H–Si(110) (one Si–H bond per top-layer atom), F atom (bonded to Si of the surface; accepting an H bond from N) of reacted NF3 (split into F2HN (with H from the slab, with no bond to the surface) and F (on Si)), θ = 0.80 nm⁻²
functional: PBEsol ΔSCF on r2SCAN+rVV10 geometries
remark: not checked against measurements; other products may be lower
F 1s binding energy shift relative to F bonded to N in gas-phase NF<sub>3</sub>: -4.40 eV

bare, unpassivated (110) In<sub>0.5</sub>Ga<sub>0.5</sub>As, F atom (bonded to Ga of the surface) of reacted ClF3 (split into Cl (on As and In), F (on Ga), F (on In) and F (on Ga and In)), θ = 0.69 nm⁻²
functional: r2SCAN ΔSCF on r2SCAN+rVV10 geometries
remark: not checked against measurements; the alloy is an ordered stand-in; other products may be lower
core-level F 1s binding-energy shift relative to F bonded to Cl in gaseous ClF<sub>3</sub>, a mean over 3 such atoms: -4.74 eV
initial-state effect on the fluorine 1s binding-energy shift with respect to F bound to Cl in gas-phase ClF<sub>3</sub>, an average over 3 such atoms: -3.01 eV
final-state effect on the F 1s BE shift, referenced to F bonded to Cl in the gas-phase ClF<sub>3</sub> molecule (average of 3 such atoms): -1.73 eV

adsorbate-free Ru(0001), F atom (bonded to C; F-C 1.38 Å; one of 2 alike) of intact adsorbed hexafluorobutadiene, θ = 0.99 nm⁻²
functional: RPBE ΔSCF on r2SCAN+rVV10 geometries
remark: not checked against measurements
ΔE<sub>B</sub>(F 1s) + Φ(adsorbate-free surface), relative to the average over 2 F bonded to C in gaseous C<sub>4</sub>F<sub>6</sub>: -4.15 eV

4H-SiC(0001), with one OH on each top Si atom, F atom (in F5W; bonded to W) of the adsorbed product of the step O-H* + WF6 → O-WF5* + HF, coverage 1.02 per nm²
functional: PBEsol ΔSCF on r2SCAN+rVV10 geometries
remark: not checked against measurements; an idealized termination; the product may have lower forms; less sure, as electrons probably drifted into a level that the hole pulls down
F 1s binding energy shift relative to F bonded to W in gas-phase WF<sub>6</sub>: -3.33 eV

clean amorphous InGaZnO<sub>4</sub>, F atom (in C5HF6O2; bonded to C; one of 6 alike) of reacted hexafluoroacetylacetone (enol) (split into C5HF6O2 (on In and Zn) and H (on O)), θ = 0.86 nm⁻²
functional: r2SCAN ΔSCF on r2SCAN+rVV10 geometries
remark: not checked against measurements; one small patch, and a learned potential made the glass; other products may be lower
core-level F 1s binding-energy shift relative to F bonded to C in gaseous Hhfac, a mean over 6 such atoms: -0.73 eV
initial-state part of the F 1s shift (relative to F bonded to C in gaseous Hhfac, a mean over 6 such atoms): 0.38 eV
final-state (screening) part of the F 1s shift (relative to F bonded to C in gaseous Hhfac, a mean over 6 such atoms): -1.11 eV

zircon-type HfSiO<sub>4</sub>, oxygen monovacancy complexed with substitutional fluorine on the oxygen site (V<sub>O</sub>–F<sub>O</sub>), charge -1, atom: F with 2 Hf at 2.06 to 2.21 Å, 1 O at 2.38 Å and 1 Si at 2.59 Å, part of the defect
functional: PBEsol ΔSCF on r2SCAN geometries
remark: such values missed their lab check, which had only other elements
F 1s core-level binding energy shift relative to substitutional F on the O site in charge state +1: -3.42 eV

bare monoclinic HfO2(001), F atom (in F3Si; bonded to Si, and to Hf of the surface) of reacted SiF4 (split into F3Si (on Hf and O) and F (on Hf)), coverage 0.95 per nm²
functional: r2SCAN ΔSCF on r2SCAN+rVV10 geometries
remark: not checked against measurements; the surface is metastable, as it has a lower form; other products may be lower
F 1s binding energy shift relative to F bonded to Si in gas-phase SiF<sub>4</sub>: -0.55 eV
initial-state term of ΔE<sub>B</sub>(F 1s) relative to F attached to Si in SiF<sub>4</sub> gas: 1.32 eV
final-state contribution to the F 1s core-level shift relative to F bonded to Si in gas-phase SiF<sub>4</sub>: -1.87 eV

bare, unpassivated (100) TiN, F atom (bonded to Ti of the surface; one of 2 alike) of the adsorbed product of the step WF5* → WF4* + F* (earlier: WF6 dissociates at its bond to F), θ = 0.86 nm⁻²
functional: RPBE ΔSCF on r2SCAN+rVV10 geometries
remark: not checked against measurements; the product may have lower forms
ΔBE(F 1s) vs. F bonded to W in WF<sub>6</sub>(g) (adsorbate-free surface work function Φ added): -6.61 eV

Si<sub>0.5</sub>Ge<sub>0.5</sub>(100)-p(2×2) (clean, asymmetric-dimer model), F atom (in F5W; bonded to W; F-W 1.86 Å) of reacted WF6 (split into F5W (on Ge and Si) and F (on Si)), θ = 0.82 nm⁻²
functional: HSE06 ΔSCF on r2SCAN+rVV10 geometries
remark: not checked against measurements; one random arrangement of the alloy; other products may be lower; less sure, as electrons probably drifted into a level that the hole pulls down
F 1s binding energy shift relative to F bonded to W in gas-phase WF<sub>6</sub>: -4.01 eV

Ge(100)-(2×1):H with H–Ge–Ge–H dimers, F atom (bonded to Ge of the surface) of reacted NF3 (split into F2N (on Ge) and F (on Ge)), θ = 0.78 nm⁻²
functional: r2SCAN ΔSCF on r2SCAN+rVV10 geometries
remark: not checked against measurements; other products may be lower
F 1s binding energy shift relative to F bonded to N in gas-phase NF<sub>3</sub>: -5.89 eV
initial-state term of ΔE<sub>B</sub>(F 1s) relative to F attached to N in NF<sub>3</sub> gas: -3.17 eV
final-state contribution to the F 1s core-level shift relative to F bonded to N in gas-phase NF<sub>3</sub>: -2.72 eV

hydroxylated MgO(111) surface with 13.1 bridging OH groups per nm², F atom (bonded to C; accepting an H bond from O; one of 2 alike) of intact adsorbed CF2, θ = 1.09 nm⁻²
functional: r2SCAN ΔSCF on r2SCAN+rVV10 geometries
remark: not checked against measurements; at best metastable, as a reacted form is lower
F 1s binding energy shift relative to F bonded to C in gas-phase CF<sub>2</sub>: -6.58 eV
initial-state term of ΔE<sub>B</sub>(F 1s) relative to F attached to C in CF<sub>2</sub> gas: -4.82 eV
final-state contribution to the F 1s core-level shift relative to F bonded to C in gas-phase CF<sub>2</sub>: -1.76 eV

adsorbate-free Ta(110), F atom (in FS; bonded to S) of reacted SF6 (split into FS (on Ta) and 5 × F (on Ta)), θ = 0.81 nm⁻²
functional: r2SCAN ΔSCF on r2SCAN+rVV10 geometries
remark: not checked against measurements; other products may be lower
ΔBE(F 1s) vs. F bonded to S in SF<sub>6</sub>(g) (adsorbate-free surface work function Φ added): -6.54 eV
F 1s BE shift, initial-state part (adsorbate-free surface WF added, reference: F bonded to S in gas-phase SF<sub>6</sub>): -1.88 eV
electronic relaxation part of the work-function-corrected fluorine 1s XPS shift vs. F attached to S in SF<sub>6</sub> vapour (Φ of the adsorbate-free surface added): -4.66 eV

bare, unpassivated (10-10) AlN, F atom (bonded to Al of the surface) of reacted BF3 (split into BF2 (on Al and N) and F (on Al)), θ = 1.08 nm⁻²
functional: r2SCAN ΔSCF on r2SCAN+rVV10 geometries
remark: not checked against measurements; other products may be lower
F 1s binding energy shift relative to F bonded to B in gas-phase BF<sub>3</sub>: -5.57 eV
initial-state term of ΔE<sub>B</sub>(F 1s) relative to F attached to B in BF<sub>3</sub> gas: -3.34 eV
final-state contribution to the F 1s core-level shift relative to F bonded to B in gas-phase BF<sub>3</sub>: -2.23 eV

amorphous Al<sub>2</sub>O<sub>3</sub> surface at a coverage of 7.2 OH per nm², F atom (in ClF; bonded to Cl) of reacted ClF3 (split into ClFO (with O from the slab, with no bond to the surface) and 2 × F (on Al)), θ = 0.90 nm⁻²
functional: r2SCAN ΔSCF on r2SCAN+rVV10 geometries
remark: not checked against measurements; one small patch, and a learned potential made the glass; the surface is metastable, as it has a lower form; other products may be lower; less sure, as electrons probably drifted into a level that the hole pulls down
core-level F 1s binding-energy shift relative to F bonded to Cl in gaseous ClF<sub>3</sub>, a mean over 3 such atoms: -2.41 eV
final-state effect on the F 1s BE shift, referenced to F bonded to Cl in the gas-phase ClF<sub>3</sub> molecule (average of 3 such atoms): -1.86 eV